DFT results

We ran rigid-ion Morse (force field) on spinel GeNi2O4 (under 7.5 GPa pressure) and found that its volume is 9.8 Å^3/atom.
When orthorhombic MgReS4 (Cmmm) is calculated with r²SCAN (remark: doubtful), the formation enthalpy is -0.48 eV atom⁻¹.
We ran GGA-PBEsol on tetragonal Co2MnPdPt2 (P4mm) (remark: doubtful) and found that its spin polarization ratio near the Fermi energy is 8.40 %, its spin-orbit-induced magnetic anisotropy energy (positive for an easy axis) is 0.515 meV per atom and its K_MCA (> 0 for an easy axis) is 6.367 MJ/m³.
When rhombohedral Co3Si2 (R-3m) is calculated with GGA-PBEsol, the ρ_calc is 6.713 g/cm³, the nearest-neighbor distance averaged over all atoms is 2.302 angstrom, the unit cell dimension a is 4.823 angstrom, the cell parameter along the c axis is 17.17 angstrom and the mean distance d_avg of the 11 nearest atoms from the Co site is 2.406 angstrom.
We ran PET-OMat-S (machine-learned potential) on rhombohedral Li2Lu2Pd2SiSn (R3m) (remark: without LO-TO splitting) and found that its top zone-centre optical mode is 387 1/cm.
We ran LDA on trigonal BrO6SrTl (P312) and found that its volume is 14.0 Å^3/atom.
We ran HSE06+D3(BJ) on trigonal Nb3S5Te (P31m) (lattice parameters set to Zr3TeS5 values) and found that its density of states within about 0.2 eV of the Fermi energy is 0.437 states/eV per atom.
We ran SCAN on tetragonal Ge2Si (I4/mmm) (starting prototype: MoSi2) and found that its density of states within about 0.2 eV of the Fermi energy is 0.388 states/eV per atom, its mean Fermi speed is 12.36 10⁵ m/s and its E − E(I4/mmm) is 57.03 meV per atom.
We ran r²SCAN on orthorhombic Ag2O3Si (P212121) (+1.6% axial strain along [010] at fixed cross-section) and found that its calculated smallest direct gap is 1.028 eV.
We ran r²SCAN on Sn4SSe3 (Cmmm) (on the lattice of Ge4SSe3) and found that its nearest-neighbor distance averaged over all atoms is 2.759 angstrom and its mean distance d_avg of the 6 nearest atoms from the Sn site is 2.782 angstrom.
We ran PET-OMat-S (machine-learned potential) on Pd7AlGe2 (I4/mmm) and found that its wavenumber of the lowest-lying optical phonon at the Brillouin zone centre (negative if imaginary) is 74.35 1/cm.
When monoclinic FeNb2S6 (Cm) ([010] axis strained uniaxially by +0.8%) is calculated with vdW-DF-C09, the effective mass of electrons is 0.52 m0.